DFT results

Task: estimate the one-shot HSE06 on r²SCAN+rVV10 orbitals and geometries result for free-standing rs-AlN(110) (bulk space group Fm-3m, thickness of 10 cation layers) (2×2 cell, with 5 H2O taken up on each face per 46 Å² cell) (remark: this method missed its lab check; some molecules are loosely bound and turn easily; sensitive to the arrangement of H; the k-mesh can miss a band edge).
Answer: IP (bulk VBM, average of both sides) 3.49 eV

Task: estimate the one-shot HSE06 on r²SCAN+rVV10 orbitals and geometries result for a free-standing (10-10) film of 6 cation layers cut from wurtzite (P63mc) AlN (3×2 cell, bare, doped with 1 Ga for Al per 92 Å² cell, dopants in the second cation layer) (remark: not checked against measurements; the k-mesh can miss a band edge).
Answer: ionization energy of the surface near the dopants 6.45 eV, ionization potential on the side away from the dopants 6.44 eV, surface electron affinity on the side of the slab closer to the dopants 2.50 eV, electron affinity (EA) at the face farther from the dopants 2.49 eV and calculated band gap E_g (counting any surface states) 3.95 eV

Q: What does one-shot HSE06 on r²SCAN+rVV10 orbitals and geometries give for a freestanding ZrO2 membrane with (-111) faces and 6 cation layers, derived from the monoclinic P21/c polymorph (bare, doped with 1 Y for Zr and 1 interstitial H per 44 Å² cell, dopants in the second cation layer) (remark: not checked against measurements; the k-mesh can miss a band edge)?
A: The ionization energy of the surface near the dopants is 7.53 eV, the ionization potential on the side away from the dopants is 7.45 eV, the surface electron affinity on the side of the slab closer to the dopants is 2.55 eV, the electron affinity (EA) at the face farther from the dopants is 2.47 eV and the calculated band gap E_g (counting any surface states) is 4.98 eV.

Q: What does r²SCAN+rVV10 give for a freestanding Hf0.5Zr0.5O2 membrane with (-111) faces and 6 cation layers, derived from the monoclinic P21/c polymorph (Hf and Zr in alternate planes, bare, doped with 2 Nd for Hf and 1 O vacancy per 44 Å² cell, dopants in the second cation layer) (remark: not checked against measurements; includes a move of the O vacancy to the surface; the k-mesh can miss a band edge; 4f levels left out)?
A: The ionization energy of the surface near the dopants is 6.65 eV, the ionization potential on the side away from the dopants is 6.82 eV, the surface electron affinity on the side of the slab closer to the dopants is 2.61 eV, the electron affinity (EA) at the face farther from the dopants is 2.77 eV and the calculated band gap E_g (counting any surface states) is 4.04 eV.

Task: estimate the one-shot HSE06 on r²SCAN+rVV10 orbitals and geometries result for an unsupported (101) nanosheet comprising 8 cationic layers of orthorhombic Pca21-ZrO2 (polar axis c, with 1 × (O added as a peroxide) on each face per 37 Å² cell) (remark: this method missed its lab check; it may have no barrier to the lower form; only metastable; the k-mesh can miss a band edge).
Answer: bulk-based ionization potential (IP) of the positive polar face 6.58 eV and IE from the bulk valence band edge (P⁻ face) 9.46 eV

Task: estimate the one-shot HSE06 on r²SCAN+rVV10 orbitals and geometries result for a free-standing (011) film of 8 cation layers cut from polar orthorhombic (Pca21) Hf0.5Zr0.5O2 (polar axis c, Hf and Zr in alternate planes, at -3% biaxial strain, bare) (remark: not checked against measurements; it may have no barrier to the lower form; only metastable; the k-mesh can miss a band edge).
Answer: ionisation energy of the positively polarised face 5.82 eV, ionization potential of the negatively polarized surface 7.27 eV, electron affinity (EA) on the face with positive polarisation charge 2.77 eV, electron affinity of the negative polar surface 4.22 eV and calculated band gap E_g (counting any surface states) 3.05 eV

Task: estimate the one-shot HSE06 on r²SCAN+rVV10 orbitals and geometries result for a substrate-free Hf0.5Zr0.5O2 film 6 cation layers thick, cut parallel to the (101) plane of the tetragonal P42/nmc crystal (indexed on a 3.6 × 3.6 × 5.2 Å cell, Hf and Zr in alternate planes, bare, doped with 2 Sc for Hf and 1 O vacancy per 45 Å² cell, dopants in the second cation layer) (remark: not checked against measurements; the doped film is only metastable; the k-mesh can miss a band edge).
Answer: ionization energy of the surface near the dopants 6.92 eV, ionization potential on the side away from the dopants 7.89 eV, surface electron affinity on the side of the slab closer to the dopants 1.44 eV, electron affinity (EA) at the face farther from the dopants 2.42 eV and calculated band gap E_g (counting any surface states) 5.47 eV

Q: What does one-shot HSE06 on r²SCAN+rVV10 orbitals and geometries give for an isolated TiO2(101) slab of 6 cation layers cleaved from bulk anatase (I41/amd) (2×1 cell, bare, doped with 1 La for Ti and 1 F for O per 39 Å² cell, dopants in the second cation layer) (remark: not checked against measurements; the k-mesh can miss a band edge)?
A: The ionization energy of the surface near the dopants is 7.71 eV and the ionization potential on the side away from the dopants is 8.37 eV.

Q: What does one-shot HSE06 on r²SCAN+rVV10 orbitals and geometries give for an isolated slab of 4 cation layers cleaved from bulk rutile GeO2 (P42/mnm) along the (110) plane (2×1 cell, with 4 HF taken up on each face per 36 Å² cell) (remark: this method missed its lab check; some molecules are loosely bound and turn easily; sensitive to the arrangement of H; the k-mesh can miss a band edge)?
A: The IP (bulk VBM, average of both sides) is 9.39 eV.

Q: What does r²SCAN+rVV10 give for an unsupported (001) nanosheet comprising 6 cationic layers of orthorhombic Pca21-HfO2 (polar axis c, 1×2 cell, with 2 × (OH⁻ added on the positive face and H⁺ added on the negative face), doped with 2 N for O and 1 O vacancy per 52 Å² cell, dopants in the middle layers) (remark: not checked against measurements; the doped film is only metastable; sensitive to the arrangement of H; the k-mesh can miss a band edge)?
A: The ionisation energy of the positively polarised face is 5.70 eV, the ionization potential of the negatively polarized surface is 4.93 eV, the electron affinity (EA) on the face with positive polarisation charge is 2.31 eV, the electron affinity of the negative polar surface is 1.54 eV and the calculated band gap E_g (counting any surface states) is 3.39 eV.

Task: estimate the r²SCAN+rVV10 result for a freestanding HfO2 membrane with (111) faces and 6 cation layers, derived from the monoclinic P21/c polymorph (bare, doped with 1 Al for Hf and 1 interstitial H per 49 Å² cell, dopants in the outermost cation layer) (remark: not checked against measurements; the k-mesh can miss a band edge).
Answer: ionization energy of the surface near the dopants 6.65 eV, ionization potential on the side away from the dopants 7.18 eV, surface electron affinity on the side of the slab closer to the dopants 2.18 eV, electron affinity (EA) at the face farther from the dopants 2.71 eV and calculated band gap E_g (counting any surface states) 4.47 eV

Task: estimate the r²SCAN+rVV10 result for a freestanding ZrO2 membrane with (-111) faces and 6 cation layers, derived from the monoclinic P21/c polymorph (bare, doped with 2 Ga for Zr and 1 O vacancy per 44 Å² cell, dopants in the second cation layer) (remark: not checked against measurements; the k-mesh can miss a band edge).
Answer: ionization energy of the surface near the dopants 6.95 eV, ionization potential on the side away from the dopants 6.84 eV, surface electron affinity on the side of the slab closer to the dopants 3.04 eV, electron affinity (EA) at the face farther from the dopants 2.93 eV and calculated band gap E_g (counting any surface states) 3.91 eV

Q: What does r²SCAN+rVV10 give for an unsupported w-GaN(0001) film (P6_3mc, 7 cation layers) (2×2 cell, with 3 × (OH⁻ added on the positive face and H⁺ added on the negative face) per 35 Å² cell) (remark: the same calculation in HSE06 missed its lab check; sensitive to the arrangement of H; the k-mesh can miss a band edge)?
A: The bulk-based ionization potential (IP) of the positive polar face is 5.19 eV and the IE from the bulk valence band edge (P⁻ face) is 4.23 eV.

Q: What does one-shot HSE06 on r²SCAN+rVV10 orbitals and geometries give for free-standing rs-MgO(100) (bulk space group Fm-3m, thickness of 7 cation layers) (3×3 cell, bare, doped with 1 Be for Mg per 79 Å² cell, dopants in the outermost cation layer) (remark: not checked against measurements; the k-mesh can miss a band edge)?
A: The ionization energy of the surface near the dopants is 6.03 eV, the ionization potential on the side away from the dopants is 5.76 eV, the surface electron affinity on the side of the slab closer to the dopants is 1.41 eV, the electron affinity (EA) at the face farther from the dopants is 1.14 eV and the calculated band gap E_g (counting any surface states) is 4.62 eV.

Task: estimate the r²SCAN+rVV10 result for a free-standing (111) film of 6 cation layers cut from monoclinic (P21/c) HfO2 (bare, doped with 2 Y for Hf and 1 O vacancy per 49 Å² cell, dopants in the middle layers) (remark: not checked against measurements; the k-mesh can miss a band edge).
Answer: ionization energy of the surface with the higher vacuum level 7.17 eV, ionization energy (IE) on the side with the lower vacuum energy 6.93 eV, χ (face with higher E_vac) 3.17 eV, electron affinity (E_vac − E_C), lower-E_vac surface 2.93 eV and calculated band gap E_g (counting any surface states) 4.01 eV

Task: estimate the r²SCAN+rVV10 result for an unsupported (100) nanosheet comprising 6 cationic layers of orthorhombic Pca21-HfO2 (polar axis c, 1×2 cell, bare, doped with 2 Sm for Hf and 1 O vacancy per 51 Å² cell, dopants in the outermost cation layer) (remark: not checked against measurements; the doped film is only metastable; the k-mesh can miss a band edge; 4f levels left out).
Answer: ionization energy of the surface near the dopants 6.23 eV, ionization potential on the side away from the dopants 7.67 eV, surface electron affinity on the side of the slab closer to the dopants 2.15 eV, electron affinity (EA) at the face farther from the dopants 3.59 eV and calculated band gap E_g (counting any surface states) 4.08 eV

Q: What does one-shot HSE06 on r²SCAN+rVV10 orbitals and geometries give for a free-standing (101) film of 6 cation layers cut from tetragonal (P42/nmc) Hf0.5Zr0.5O2 (indexed on a 3.6 × 3.6 × 5.2 Å cell, Hf and Zr in alternate planes, with 2 H2O taken up on each face, doped with 1 Si for Hf per 45 Å² cell, dopants in the second cation layer at the face with the higher vacuum level before doping) (remark: not checked against measurements; sensitive to the arrangement of H; the k-mesh can miss a band edge)?
A: The IP (face with the higher vacuum level prior to doping) is 7.87 eV, the ionisation energy at the face with the lower vacuum level before doping is 7.58 eV, the EA on the side with the higher vacuum level before dopant incorporation is 1.95 eV, the E_A at the face with the lower vacuum level prior to doping is 1.67 eV and the calculated band gap E_g (counting any surface states) is 5.91 eV.

Q: What does one-shot HSE06 on r²SCAN+rVV10 orbitals and geometries give for a substrate-free Hf0.5Zr0.5O2 film 6 cation layers thick, cut parallel to the (001) plane of the antipolar Pbca crystal (indexed on a 10.0 × 5.2 × 5.1 Å cell, Hf and Zr in alternate planes, bare, doped with 2 La for Hf and 1 O vacancy per 53 Å² cell, dopants in the second cation layer) (remark: not checked against measurements; the k-mesh can miss a band edge)?
A: The ionization energy of the surface near the dopants is 8.65 eV, the ionization potential on the side away from the dopants is 7.36 eV, the surface electron affinity on the side of the slab closer to the dopants is 4.00 eV, the electron affinity (EA) at the face farther from the dopants is 2.72 eV and the calculated band gap E_g (counting any surface states) is 4.64 eV.

Task: estimate the one-shot HSE06 on r²SCAN+rVV10 orbitals and geometries result for a free-standing (100) film of 6 cation layers cut from polar orthorhombic (Pca21) Hf0.5Zr0.5O2 (polar axis c, Hf and Zr in alternate planes, 1×2 cell, bare, doped with 2 Ga for Hf and 1 O vacancy per 51 Å² cell, dopants in the middle layers) (remark: not checked against measurements; the doped film is only metastable; the k-mesh can miss a band edge).
Answer: IP (face with the higher vacuum level prior to doping) 8.43 eV, ionisation energy at the face with the lower vacuum level before doping 7.56 eV, EA on the side with the higher vacuum level before dopant incorporation 3.94 eV, E_A at the face with the lower vacuum level prior to doping 3.06 eV and calculated band gap E_g (counting any surface states) 4.50 eV

Q: What does one-shot HSE06 on r²SCAN+rVV10 orbitals and geometries give for a freestanding Hf0.5Zr0.5O2 membrane with (111) faces and 6 cation layers, derived from the monoclinic P21/c polymorph (Hf and Zr in alternate planes, bare, doped with 1 Ti for Hf per 49 Å² cell, dopants in the outermost cation layer) (remark: not checked against measurements; the k-mesh can miss a band edge)?
A: The ionization energy of the surface near the dopants is 8.16 eV, the ionization potential on the side away from the dopants is 7.93 eV, the surface electron affinity on the side of the slab closer to the dopants is 2.74 eV, the electron affinity (EA) at the face farther from the dopants is 2.51 eV and the calculated band gap E_g (counting any surface states) is 5.42 eV.

Q: What does r²SCAN+rVV10 give for a free-standing (111) film of 6 cation layers cut from polar orthorhombic (Pca21) HfO2 (polar axis c, with 1 × (OH⁻ added on the positive face and H⁺ added on the negative face), doped with 2 La for Hf and 1 O vacancy per 45 Å² cell, dopants in the middle layers) (remark: not checked against measurements; sensitive to the arrangement of H; the k-mesh can miss a band edge)?
A: The ionisation energy of the positively polarised face is 6.52 eV, the ionization potential of the negatively polarized surface is 5.99 eV, the electron affinity (EA) on the face with positive polarisation charge is 2.42 eV, the electron affinity of the negative polar surface is 1.89 eV and the calculated band gap E_g (counting any surface states) is 4.10 eV.

Task: estimate the one-shot HSE06 on r²SCAN+rVV10 orbitals and geometries result for a free-standing La2O3 (0001) thin film of 6 cation layers (hexagonal, P-3m1) (indexed on a 3.9 × 3.9 × 6.1 Å cell, 2×2 cell, bare, doped with 1 Sc for La per 53 Å² cell, dopants in the outermost cation layer) (remark: not checked against measurements; includes a lasting rearrangement of the host; the k-mesh can miss a band edge).
Answer: ionization energy of the surface near the dopants 4.83 eV, ionization potential on the side away from the dopants 6.45 eV, surface electron affinity on the side of the slab closer to the dopants 1.38 eV, electron affinity (EA) at the face farther from the dopants 3.00 eV and calculated band gap E_g (counting any surface states) 3.45 eV

Q: What does one-shot HSE06 on r²SCAN+rVV10 orbitals and geometries give for a free-standing (001) film of 6 cation layers cut from polar orthorhombic (Pca21) ZrO2 (polar axis c, 1×2 cell, with 2 × (OH⁻ added on the positive face and H⁺ added on the negative face), doped with 1 Be for Zr and 1 O vacancy per 53 Å² cell, dopants in the outermost cation layer at the polarization's negative face) (remark: not checked against measurements; sensitive to the arrangement of H; the k-mesh can miss a band edge)?
A: The ionisation energy of the positively polarised face is 7.46 eV, the ionization potential of the negatively polarized surface is 6.88 eV, the electron affinity (EA) on the face with positive polarisation charge is 2.22 eV, the electron affinity of the negative polar surface is 1.64 eV and the calculated band gap E_g (counting any surface states) is 5.24 eV.

Task: estimate the one-shot HSE06 on r²SCAN+rVV10 orbitals and geometries result for an unsupported (010) nanosheet comprising 6 cationic layers of orthorhombic Pca21-ZrO2 (polar axis c, 2×1 cell, bare, doped with 1 Sr for Zr and 1 O vacancy per 54 Å² cell, dopants in the middle layers) (remark: not checked against measurements; the k-mesh can miss a band edge).
Answer: ionization energy of the surface with the higher vacuum level 8.76 eV, ionization energy (IE) on the side with the lower vacuum energy 7.57 eV, χ (face with higher E_vac) 4.25 eV, electron affinity (E_vac − E_C), lower-E_vac surface 3.06 eV and calculated band gap E_g (counting any surface states) 4.51 eV

Q: What does r²SCAN+rVV10 give for an unsupported (100) nanosheet comprising 6 cationic layers of orthorhombic Pca21-Hf0.5Zr0.5O2 (polar axis c, Hf and Zr in alternate planes, 1×2 cell, bare, doped with 1 Ce for Hf per 51 Å² cell, dopants in the outermost cation layer at the face with the lower vacuum level before doping) (remark: not checked against measurements; the doped film is only metastable; includes a lasting rearrangement of the host; the k-mesh can miss a band edge)?
A: The IP (face with the higher vacuum level prior to doping) is 7.59 eV, the ionisation energy at the face with the lower vacuum level before doping is 7.04 eV, the EA on the side with the higher vacuum level before dopant incorporation is 5.83 eV, the E_A at the face with the lower vacuum level prior to doping is 5.28 eV and the calculated band gap E_g (counting any surface states) is 1.76 eV.

Q: What does r²SCAN+rVV10 give for an isolated slab of 6 cation layers cleaved from bulk rutile TiO2 (P42/mnm) along the (110) plane (2×1 cell, bare, doped with 1 Al for Ti and 1 interstitial H per 38 Å² cell, dopants in the middle layers) (remark: not checked against measurements; the k-mesh can miss a band edge)?
A: The ionization energy of the surface with the higher vacuum level is 7.72 eV, the ionization energy (IE) on the side with the lower vacuum energy is 7.51 eV, the χ (face with higher E_vac) is 5.51 eV, the electron affinity (E_vac − E_C), lower-E_vac surface is 5.31 eV and the calculated band gap E_g (counting any surface states) is 2.20 eV.

Task: estimate the r²SCAN+rVV10 result for C2/m β-Ga2O3 as a free-standing (-201) film of 4 cation layers (indexed on a 12.2 × 3.0 × 5.8 Å cell, bare) (remark: the same calculation in HSE06 missed its lab check; the k-mesh can miss a band edge).
Answer: IP (bulk VBM, average of both sides) 8.07 eV

Task: estimate the one-shot HSE06 on r²SCAN+rVV10 orbitals and geometries result for a free-standing (0001) film of 7 cation layers cut from wurtzite (P63mc) AlN (2×2 cell, with 3 × (OH⁻ added on the positive face and H⁺ added on the negative face), doped with 1 Sc for Al per 33 Å² cell, dopants in the middle layers) (remark: not checked against measurements; sensitive to the arrangement of H; the k-mesh can miss a band edge).
Answer: ionisation energy of the positively polarised face 6.02 eV, ionization potential of the negatively polarized surface 4.22 eV, electron affinity (EA) on the face with positive polarisation charge 2.62 eV, electron affinity of the negative polar surface 0.82 eV and calculated band gap E_g (counting any surface states) 3.40 eV

Q: What does r²SCAN+rVV10 give for a substrate-free ZrO2 film 6 cation layers thick, cut parallel to the (101) plane of the tetragonal P42/nmc crystal (indexed on a 3.6 × 3.6 × 5.2 Å cell, bare, doped with 2 Dy for Zr and 1 O vacancy per 45 Å² cell, dopants in the middle layers) (remark: not checked against measurements; the doped film is only metastable; the k-mesh can miss a band edge; 4f levels left out)?
A: The ionization energy of the surface with the higher vacuum level is 7.14 eV, the ionization energy (IE) on the side with the lower vacuum energy is 7.10 eV, the χ (face with higher E_vac) is 2.90 eV, the electron affinity (E_vac − E_C), lower-E_vac surface is 2.85 eV and the calculated band gap E_g (counting any surface states) is 4.25 eV.

Task: estimate the r²SCAN+rVV10 result for an unsupported (010) nanosheet comprising 6 cationic layers of orthorhombic Pca21-ZrO2 (polar axis c, 2×1 cell, bare, doped with 2 Al for Zr and 1 O vacancy per 54 Å² cell, dopants in the second cation layer) (remark: not checked against measurements; the k-mesh can miss a band edge).
Answer: ionization energy of the surface near the dopants 7.56 eV, ionization potential on the side away from the dopants 8.00 eV, surface electron affinity on the side of the slab closer to the dopants 3.57 eV, electron affinity (EA) at the face farther from the dopants 4.01 eV and calculated band gap E_g (counting any surface states) 3.99 eV

Task: estimate the one-shot HSE06 on r²SCAN+rVV10 orbitals and geometries result for an isolated TiO2(100) slab of 8 cation layers cleaved from bulk anatase (I41/amd) (2×1 cell, with 3 × (O added as a peroxide) on each face per 72 Å² cell) (remark: not checked against measurements; the k-mesh can miss a band edge).
Answer: ionisation energy (mean of both faces) 7.52 eV

Task: estimate the one-shot HSE06 on r²SCAN+rVV10 orbitals and geometries result for a freestanding Hf0.5Zr0.5O2 membrane with (-111) faces and 6 cation layers, derived from the monoclinic P21/c polymorph (Hf and Zr in alternate planes, bare, doped with 1 Be for Hf and 1 O vacancy per 44 Å² cell, dopants in the second cation layer) (remark: not checked against measurements; includes a move of the O vacancy to the surface; the k-mesh can miss a band edge).
Answer: ionization energy of the surface near the dopants 7.28 eV, ionization potential on the side away from the dopants 7.57 eV, surface electron affinity on the side of the slab closer to the dopants 2.10 eV, electron affinity (EA) at the face farther from the dopants 2.39 eV and calculated band gap E_g (counting any surface states) 5.18 eV